First-principles data

At the DFT-LDA level, BiK2O6Sb [No. 146] shows a computed E_gap of 1.69 eV.
According to HSE06@PBE, CdLi4P4Zn3 [No. 215] has a computed E_gap of 2.04 eV.
According to GLLB-SC, InAl2P2As [P3m1] has a computed E_gap of 2.47 eV.
Experimentally, bulk Au (Fm-3m) has a band gap of 0 eV (a metal, no gap). At the GGA-PBEsol level, the Au(110) surface [No. 229] (11.7 Å thick film) shows a computed E_gap of 0.00 eV.
At the HSE03 level, the AsPSnZn(010) surface [No. 9] (8.2 Å thick film) shows a computed E_gap of 1.07 eV.
In experiments on SiO2 (phase not stated), the band gap is 9.0 eV (300 K). At the HSE06@PBE level, SiO2 [P6222] shows a computed E_gap of 7.53 eV.
In experiments on Mg0.5Zn0.5O (alloy), the band gap is 4.5 eV (film, metastable solid solution). At the HSE level, the MgO2Zn(11-20) surface [No. 166] (4.6 Å thick film) shows a computed E_gap of 1.62 eV.
According to HSE06@PBE, Ag6AsPS6 [R3] has a computed E_gap of 1.81 eV.
At the DFT-LDA level, P2S6TiV [No. 5] (remark: doubtful) shows a computed E_gap of 0.00 eV.
At the revPBE level, AuCu3-type In3Sc [No. 221] shows a computed E_gap of 0.00 eV.
At the DFT-LDA level, a free-standing 2D crystal of Cl3Y [No. 12] (layer count 2) shows a computed E_gap of 4.61 eV.
According to r²SCAN, a (100) film of HfTiO4 (about 8 Å thick) has a computed E_gap of 3.47 eV.